Computed values

r²SCAN+rVV10 predicts that Ag2IrBr6 (space group P-31m, trigonal) has an Ir–Br nearest-neighbor distance of 2.49 angstrom and an Ag–Br nearest-neighbor distance of 2.80 angstrom.

r2SCAN gives SrCu2AlSi (space group Imm2) an average interband ε₂ between 800 and 2500 nm of 16.

r2SCAN predicts that Ca3Y2Sb3O14 (space group C2/m, monoclinic) has a C11 of 205 GPa, a C12 of 96.7 GPa, a C13 of 80.6 GPa, a C22 of 296 GPa, a C23 of 95.9 GPa and a C33 of 300 GPa.

r2SCAN gives ZrNbSn (space group I4/mmm, tetragonal) a Zr-site Vzz of -5.73 ×10²¹ V/m², an electric field gradient asymmetry η at the zirconium nucleus of 0.00, a magnitude of the Zr quadrupole coupling constant of 24.4 MHz, a highest zero-field quadrupole resonance frequency of the Zr nuclei of 7.32 MHz, a Nb-site Vzz of -2.93 ×10²¹ V/m² and an electric field gradient asymmetry η at the niobium nucleus of 0.53.

r2SCAN predicts that Ra2LaCu2TaO8 (space group P4/mmm, tetragonal) has a magnetic moment per atom of 0.00 μB per atom.

r2SCAN gives PrOs4As12 (space group Im-3, cubic) a Fermi-level DOS projected onto Pr 5d orbitals (per eV per Pr atom) of 0.15, a Fermi-level DOS projected onto Os 5d orbitals (per eV per Os atom) of 0.86, a Fermi-level DOS projected onto As 4s orbitals (per eV per As atom) of 0.011 and a Fermi-level DOS projected onto As 4p orbitals (per eV per As atom) of 0.37.

r²SCAN+rVV10 shifted to the HSE06 gap gives CsKCaBr4 (space group I4mm) a refractive index in the long-wavelength limit of 1.67, an ε∞ of 2.78, an index of refraction at 589 nm of 1.70, a zero-frequency electronic birefringence Δn(0) of 0.008, a birefringence (λ = 589 nm) of 0.008 and an Abbe number of 35.

r2SCAN predicts that Rh4Ir (space group I4/m) has a total DOS at the Fermi energy calculated with SOC of 1.19 per eV per atom and a spin-orbit-corrected cohesive energy E_coh of 5.51 eV/atom.